Computed values

Calculations on neutral In on the As site (InAs) (site 2 of 4) in In2AlPAs2 (space group P3m1, no. 156) (48-atom cell, from the pure elements) with DFT (LDA) (remark: doubtful: it includes the strain energy of another functional's geometry) yield a ΔEf of 2.38 eV.
Calculations on a neutral Ge vacancy (next to 1 C) in Ge2Si2C (space group Cm) (50-atom cell) with GFN1-xTB (tight binding) yield a near-Fermi-level density of states (DOS, window half-width ≈ 0.4 eV) of 0.273 states/eV per atom.
Calculations on Ba2Cu4Zn5 (001) (space group C2/m, no. 12) (6.2 Å film) with DFT-HSE06 (remark: doubtful) yield a near-Fermi-level density of states (DOS, window half-width ≈ 0.2 eV) of 0.505 states/eV per atom.
With MACE-MPA-0 (machine-learned potential), we obtain for Ta2WAl (space group P4/mmm, no. 123) a bulk modulus B0 of 209 GPa.
Calculations on Sn6Te3SeS4 (space group P1) with DFT-r2SCAN (remark: doubtful: it includes the strain energy of another functional's geometry) yield a mixing energy relative to Sn3Te2S2 and Sn3Se2S2 in the C2/m structure of 3.645 meV atom⁻¹.
Calculations on a neutral Mn vacancy in orthorhombic MnNiGe (space group Pnma) (24-atom cell, from the pure elements) with DFT-r2SCAN yield a ΔEf of 1.35 eV.
Calculations on ScRhCoSi2 (100) (space group I-4m2, no. 119) (3.8 Å film) with DFT-r2SCAN yield a mean NN distance of 2.332 angstrom, a z_max − z_min of the slab's atomic positions of 3.147 angstrom and a smallest interatomic separation of 2.215 angstrom.
With LAK, we obtain for a Te dopant on an As site (TeAs) (6-fold site) in tungsten diarsenide (space group C2/m, no. 12) (1 in 24) (remark: doubtful: it includes the strain energy of another functional's geometry) a ΔE_sub of 1.57 eV.
With r2SCAN+rVV10, we obtain for a Cl dopant on a F site (ClF) (site 1 of 2) in CaIrO3-type NaCoF3 (1 in 18) (remark: doubtful: the cell isn't fully relaxed) a calculated width of the largest electronic gap close to EF of 1.315 eV and a calculated HOMO-LUMO energy gap ΔEHL of 1.315 eV.
With DFT-PBEsol, we obtain for a Mn dopant on a Ge site (MnGe) in dinickel germanide (space group P63/mmc, no. 194) (25% Mn) a lattice constant a of 3.980 angstrom, a c-axis length of 4.973 angstrom, a mean distance between the dopant and its 11 nearest neighbours of 2.512 angstrom and a volume change per atom of -0.407 %.
With DFT-r2SCAN, we obtain for ordered Pt3Ge1.5Si0.5 (010) (space group Amm2, no. 38) (5.2 Å film) a calculated band gap of 0.00 eV.
With DFT-r2SCAN, we obtain for Ti2GaC (11-20) (space group R-3m, no. 166) (4.6 Å film) a mean NN distance of 2.212 angstrom, a z_max − z_min of the slab's atomic positions of 2.952 angstrom and a smallest interatomic separation of 2.019 angstrom.